Simulation summary

Mn$_{2}$CuBe$_{3}$ (P6$_{3}$/mmc, no. 194) by r2SCAN meta-GGA => net magnetic moment μ 0.00 μB/atom
MnNiSn (F-43m) by r2SCAN+rVV10 => net magnetic moment μ 1.23 μB/atom
Au$_{2}$Al (Pnma, no. 62) by r2SCAN meta-GGA => net magnetic moment μ 0.00 μB/atom
TlCu$_{2}$VS$_{4}$ (P2, no. 3) by r2SCAN meta-GGA => net magnetic moment μ 0.00 μB/atom
Ni3Al2 (R-3m) by r2SCAN meta-GGA => net magnetic moment μ 0.00 μB/atom
KPbO$_{2}$ (R-3m, no. 166) by r2SCAN+rVV10 (remark: the magnetic order is undecided) => net magnetic moment μ 0.10 μB/atom
Cs$_{2}$PdBr$_{5}$ (I4/mmm, no. 139) by r2SCAN+rVV10 => net magnetic moment μ 0.00 μB/atom
LiBeF3 (Pbca) by r2SCAN0 => net magnetic moment μ 0.00 μB/atom
NbO2F (P3121) by r2SCAN meta-GGA => net magnetic moment μ 0.00 μB/atom
BaGa$_{2}$GeTe$_{6}$ (P1, no. 1) by r2SCAN meta-GGA => net magnetic moment μ 0.00 μB/atom
Ho5In3 (I4/mcm) by DFT (PBEsol) (remark: 4f moments left out) => net magnetic moment μ 0.00 μB/atom
MgH$_{2}$F$_{4}$ (Fdd2, no. 43) by r2SCAN+rVV10 => net magnetic moment μ 0.00 μB/atom
Tl$_{2}$HgO$_{2}$ (Cmce, no. 64) by rev-vdW-DF2 => net magnetic moment μ 0.00 μB/atom
SrPbKr$_{2}$F$_{6}$ (Fm-3m, no. 225) by r2SCAN meta-GGA => net magnetic moment μ 0.00 μB/atom
Rb$_{3}$Mn$_{2}$P$_{2}$F (I4/mmm, no. 139) by r2SCAN meta-GGA => net magnetic moment μ 0.00 μB/atom
Na2CoVO4 (Pc) by r2SCAN meta-GGA => net magnetic moment μ 0.25 μB/atom